First-principles data

At the DFT-HSE06 level, LiNd3SiSe4S3 in P63, #173 (remark: 4f levels left out) shows a theoretical least direct gap of 3.26 eV. At the DFT-PBEsol level, Zr2Tc in I4/mmm, #139 shows a density of 8.27 g/cm³ and a states at Fermi level of 1.11 per eV per atom. According to DFT-r2SCAN, Rb4Ta3SbO12 in R3m, #160 (remark: without LO-TO splitting) has a highest zone-center phonon of 847 cm⁻¹. According to r²SCAN+rVV10, La3Th in P4/mmm, #123 has a density of 7.80 g/cm³, an energy above competing phases of 19 meV/atom, a cohesive energy of 4.74 eV/atom and a states at Fermi level of 1.43 per eV per atom. According to r²SCAN+rVV10, Na3AlF6 in Fm-3m, #225 has a lowest optical vibration at Γ of -136 cm⁻¹ and a highest vibration at Γ, with the longitudinal shift of 724 cm⁻¹. According to r²SCAN+rVV10, Cs2AgI5 in Pmm2 has a density of 4.74 g/cm³, an energy above competing phases of 52 meV/atom and a cohesive energy of 2.45 eV/atom. According to DFT-r2SCAN, Ti2VIr2B2 in Cmmm has a formation energy of -0.86 eV per atom. At the DFT-r2SCAN level, CaRh2O4 in Pmmn, #59 shows a theoretical least direct gap of 1.70 eV. According to at 0 K, r²SCAN, Ba2MoO5 in P4mm has a largest clamped Pockels coefficient r of 7.01 pm/V, a clamped n³r in the best direction of 54.8 pm/V and a largest clamped n³r over the permittivity along the field of 3.13 pm/V. At the DFT-r2SCAN level, NbNS in Pmmn, #59 shows an electron effective mass of 0.46 electron masses. At the r²SCAN+rVV10 level, alpha-TeO2 shows a magnetic moment of 0.00 μB per atom. According to scattering in proportion to the density of states in PBEsol with spin-orbit coupling, RbLiCd2Bi2 in P-3m1, #164 (temperature: 300, doping: 20) has a Seebeck coefficient with 10²⁰ electrons per cm³ at 300 K, with scattering in proportion to the density of states of -12 μV/K and a Seebeck coefficient with 10²⁰ holes per cm³ at 300 K, with scattering in proportion to the density of states of 76 μV/K.